DFT results

* cobalt dichloride, two-dimensional crystal, uniaxial strain εxx = +1.5%, x ∥ shortest lattice vector: HSE03 ionization energy 7.67 eV